Computed values

hexagonal Ta₂WNbP₄ in P6̄m2
functional: r²SCAN
D_calc: 10.23 g cm⁻³
nearest-neighbor distance averaged over all atoms: 2.507 angstrom
a-axis lattice constant: 3.301 angstrom
unit cell dimension c: 13.12 angstrom
average of the 6 shortest interatomic distances from the Nb site: 2.535 angstrom

tetragonal KTaN₂ in I4̄2d
functional: r²SCAN
D_calc: 5.590 g cm⁻³
nearest-neighbor distance averaged over all atoms: 2.175 angstrom
a-axis lattice constant: 5.840 angstrom
unit cell dimension c: 8.641 angstrom
average of the 4 shortest interatomic distances from the K site: 2.890 angstrom

monoclinic RbK₂TlBr₄ in P2/m
functional: r²SCAN
D_calc: 3.786 g cm⁻³
nearest-neighbor distance averaged over all atoms: 3.323 angstrom
a-axis lattice constant: 8.192 angstrom
b-axis lattice constant: 4.734 angstrom
unit cell dimension c: 8.242 angstrom
angle β between the conventional lattice vectors a and c: 109.3 °

triclinic Ru₄Al₃In₉ in P1
functional: r²SCAN
D_calc: 7.499 g cm⁻³
nearest-neighbor distance averaged over all atoms: 2.607 angstrom
a-axis lattice constant: 6.934 angstrom
b-axis lattice constant: 6.966 angstrom
unit cell dimension c: 6.971 angstrom
average bond length from In to its 2 closest atoms: 2.681 angstrom

cubic MgPd₂Ga in Fm3̄m
functional: r²SCAN
D_calc: 8.566 g cm⁻³
nearest-neighbor distance averaged over all atoms: 2.683 angstrom
a-axis lattice constant: 6.197 angstrom
average of the 8 shortest interatomic distances from the Ga site: 2.683 angstrom

orthorhombic HfZrPd₃Ag in Imm2
functional: r²SCAN
D_calc: 11.10 g cm⁻³
nearest-neighbor distance averaged over all atoms: 2.799 angstrom
a-axis lattice constant: 4.894 angstrom
b-axis lattice constant: 4.894 angstrom
unit cell dimension c: 17.41 angstrom
average bond length from Hf to its 10 closest atoms: 2.851 angstrom

Mn2SnSe4 in P2/m
functional: r²SCAN
D_calc: 5.595 g cm⁻³
nearest-neighbor distance averaged over all atoms: 2.706 angstrom
a-axis lattice constant: 6.683 angstrom
b-axis lattice constant: 3.836 angstrom
unit cell dimension c: 6.683 angstrom
angle β between the conventional lattice vectors a and c: 109.4 °

hexagonal MoCu₂Al in P6₃/mmc
functional: r²SCAN
D_calc: 7.561 g cm⁻³
nearest-neighbor distance averaged over all atoms: 2.479 angstrom
a-axis lattice constant: 4.054 angstrom
unit cell dimension c: 7.717 angstrom
average of the 8 shortest interatomic distances from the Mo site: 2.638 angstrom

tetragonal YMn₂Si₂ in I4/mmm
functional: GGA-PBEsol
D_calc: 5.601 g cm⁻³
nearest-neighbor distance averaged over all atoms: 2.464 angstrom
a-axis lattice constant: 3.844 angstrom
unit cell dimension c: 10.23 angstrom
average of the 16 shortest interatomic distances from the Y site: 3.092 angstrom
lab value: density 5.18 g/cm³ (ThCr2Si2 type, powder, 293 K, from lattice constants, neutron diffraction), a = 3.943, c = 10.51 Å (ThCr2Si2 type, powder, 293 K, neutron diffraction)

YCu2P2 in P-3m1
functional: r²SCAN
D_calc: 5.487 g cm⁻³
nearest-neighbor distance averaged over all atoms: 2.432 angstrom
a-axis lattice constant: 3.894 angstrom
unit cell dimension c: 6.406 angstrom
average of the 6 shortest interatomic distances from the Y site: 2.824 angstrom

defect chalcopyrite CdGa₂Te₄
functional: r²SCAN
D_calc: 5.510 g cm⁻³
nearest-neighbor distance averaged over all atoms: 2.669 angstrom
a-axis lattice constant: 6.221 angstrom
unit cell dimension c: 11.87 angstrom
average of the 4 shortest interatomic distances from the Cd site: 2.841 angstrom
lab value: density 5.77 g/cm³ (defect chalcopyrite), a = 6.093, c = 11.81 Å (thiogallate)

rhombohedral NaBiS₂ in R3̄m
functional: GGA-PBEsol
D_calc: 5.240 g cm⁻³
nearest-neighbor distance averaged over all atoms: 2.841 angstrom
a-axis lattice constant: 4.014 angstrom
unit cell dimension c: 20.17 angstrom
average of the 6 shortest interatomic distances from the Bi site: 2.819 angstrom